Q: What does harmonic transition-state theory on r2SCAN+rVV10//rev-vdW-DF2 give for the decomposition of surface-bound CH₃CH₂CH₂CH₂ to surface-bound CH₃CH₂CH₂CH and hydrogen adatom on Ru(0001) (remark: the same calculation in rev-vdW-DF2 missed its lab check on barriers)?
A: The log10 of the rate constant of the forward reaction in s⁻¹ at 200 °C is 11.8, the log10 of the rate constant of the forward reaction in s⁻¹ at 300 °C is 12.0, the log10 of the rate constant of the forward reaction in s⁻¹ at 400 °C is 12.1 and the log₁₀(k_−1/s⁻¹), reverse step, per site with θ = 1 for each reacting adsorbate, T = 300 °C is 7.3.

Task: estimate the harmonic transition-state theory on RPBE//rev-vdW-DF2 result for the process Ti(NH)Br₄(a) → Ti(HBr)NBr₃(a) at the N/Ti-terminated TiN(100) surface (remark: no saddle was found on the path).
Answer: log10 of the rate constant of the forward reaction in s⁻¹ at 200 °C 0.7, log10 of the rate constant of the forward reaction in s⁻¹ at 300 °C 3.1 and log10 of the rate constant of the forward reaction in s⁻¹ at 400 °C 4.8

Q: What does harmonic transition-state theory on RPBE//rev-vdW-DF2 give for the reaction SiH2F* → SiH2* + F* on Si-terminated C54-TiSi2(111)?
A: The log10 of the rate constant of the forward reaction in s⁻¹ at 200 °C is 10.5, the log10 of the rate constant of the forward reaction in s⁻¹ at 300 °C is 10.9, the log10 of the rate constant of the forward reaction in s⁻¹ at 400 °C is 11.2 and the log₁₀(k_−1/s⁻¹), reverse step, per site with θ = 1 for each reacting adsorbate, T = 300 °C is 9.7.

Q: What does harmonic transition-state theory on optB88-vdW//rev-vdW-DF2 give for the dissociation step *CH₂NH → *CH₂ + *NH on the (111) facet of Ir (remark: the same calculation in rev-vdW-DF2 missed its lab check on barriers)?
A: The log10 of the rate constant of the forward reaction in s⁻¹ at 200 °C is -0.2, the log10 of the rate constant of the forward reaction in s⁻¹ at 300 °C is 2.2, the log10 of the rate constant of the forward reaction in s⁻¹ at 400 °C is 4.0, the log₁₀(k_−1/s⁻¹), reverse step, per site with θ = 1 for each reacting adsorbate, T = 300 °C is 0.7 and the common logarithm of the reaction probability per molecule striking the surface from the gas at 300 °C is -0.8.

Task: estimate the harmonic transition-state theory on rev-vdW-DF2 result for the decomposition of surface-bound MoOBr₂ to surface-bound MoOBr and bromine adatom on Mo(110) (remark: this method missed its lab check on barriers).
Answer: log10 of the rate constant of the forward reaction in s⁻¹ at 200 °C 10.8, log10 of the rate constant of the forward reaction in s⁻¹ at 300 °C 11.1, log10 of the rate constant of the forward reaction in s⁻¹ at 400 °C 11.2 and log₁₀(k_−1/s⁻¹), reverse step, per site with θ = 1 for each reacting adsorbate, T = 300 °C 5.1

Task: estimate the harmonic transition-state theory on RPBE//rev-vdW-DF2 result for the reaction Cu(iPr-amd)* → Cu(CH3CH(CH2)NC(CH3)NCH(CH3)CH3)* + H* on Al-terminated θ-CuAl2(001) (iPr-amd: N,N'-diisopropylacetamidinate).
Answer: log10 of the rate constant of the forward reaction in s⁻¹ at 200 °C -2.9, log10 of the rate constant of the forward reaction in s⁻¹ at 300 °C -0.3, log10 of the rate constant of the forward reaction in s⁻¹ at 400 °C 1.6, log₁₀(k_−1/s⁻¹), reverse step, per site with θ = 1 for each reacting adsorbate, T = 300 °C 1.7 and common logarithm of the reaction probability per molecule striking the surface from the gas at 300 °C 0.0

Task: estimate the harmonic transition-state theory on r2SCAN+rVV10//rev-vdW-DF2 result for the reaction Al(CH3)2* + TiI4* → Al(CH3)2I* + TiI3* on Al-terminated Al3Ti(110) (remark: the same calculation in rev-vdW-DF2 missed its lab check on barriers; may include the slab's own magnetism; the saddle is only one stage's, and another may be higher; DFT didn't follow the whole path; further bonds break past the saddle).
Answer: log10 of the forward rate coefficient in s⁻¹ per surface site at 200 °C, for unit coverages of the reactants 9.9, log10 of the forward rate coefficient in s⁻¹ per surface site at 300 °C, for unit coverages of the reactants 10.2 and log10 of the forward rate coefficient in s⁻¹ per surface site at 400 °C, for unit coverages of the reactants 10.5

Task: estimate the harmonic transition-state theory on rev-vdW-DF2 result for the reaction B2* → 2 B* on Al/Ir-terminated IrAl(110) (remark: this method missed its lab check on barriers).
Answer: log10 of the rate constant of the forward reaction in s⁻¹ at 200 °C 1.5, log10 of the rate constant of the forward reaction in s⁻¹ at 300 °C 3.6, log10 of the rate constant of the forward reaction in s⁻¹ at 400 °C 5.1 and log₁₀(k_−1/s⁻¹), reverse step, per site with θ = 1 for each reacting adsorbate, T = 300 °C -4.3

Task: estimate the harmonic transition-state theory on RPBE//rev-vdW-DF2 result for the reaction Rh(MeCp)* → Rh(cyclo[C(CH2)CHCHCHCH])* + H* on Rh(111).
Answer: log10 of the rate constant of the forward reaction in s⁻¹ at 200 °C 1.1, log10 of the rate constant of the forward reaction in s⁻¹ at 300 °C 3.1, log10 of the rate constant of the forward reaction in s⁻¹ at 400 °C 4.5 and log₁₀(k_−1/s⁻¹), reverse step, per site with θ = 1 for each reacting adsorbate, T = 300 °C 8.6

Q: What does harmonic transition-state theory on rev-vdW-DF2 give for the surface reaction PF(ads) → F(ads) + P(ads) on Co(0001) (remark: this method missed its lab check on barriers)?
A: The log10 of the rate constant of the forward reaction in s⁻¹ at 200 °C is 5.2, the log10 of the rate constant of the forward reaction in s⁻¹ at 300 °C is 6.6, the log10 of the rate constant of the forward reaction in s⁻¹ at 400 °C is 7.6 and the log₁₀(k_−1/s⁻¹), reverse step, per site with θ = 1 for each reacting adsorbate, T = 300 °C is 5.5.

Task: estimate the harmonic transition-state theory on r2SCAN+rVV10//rev-vdW-DF2 result for the reaction CH3C(O)CHC(CH2)O* → CH3CCHC(CH2)O* + O* on Al/Co-terminated CoAl(110) (remark: the same calculation in rev-vdW-DF2 missed its lab check on barriers; the program warned about an electronic state; the slab's lower magnetic state isn't used).
Answer: log10 of the rate constant of the forward reaction in s⁻¹ at 200 °C 5.4, log10 of the rate constant of the forward reaction in s⁻¹ at 300 °C 6.8, log10 of the rate constant of the forward reaction in s⁻¹ at 400 °C 7.7 and log₁₀(k_−1/s⁻¹), reverse step, per site with θ = 1 for each reacting adsorbate, T = 300 °C 2.0

Task: estimate the harmonic transition-state theory on r2SCAN+rVV10//rev-vdW-DF2 result for NHNH* dissociation to NHN* and H* on the Mo/N termination of β-Mo₂N(001) (remark: the same calculation in rev-vdW-DF2 missed its lab check on barriers).
Answer: log10 of the rate constant of the forward reaction in s⁻¹ at 200 °C 2.7, log10 of the rate constant of the forward reaction in s⁻¹ at 300 °C 4.6, log10 of the rate constant of the forward reaction in s⁻¹ at 400 °C 5.9, log₁₀(k_−1/s⁻¹), reverse step, per site with θ = 1 for each reacting adsorbate, T = 300 °C 2.3 and common logarithm of the reaction probability per molecule striking the surface from the gas at 300 °C 0.0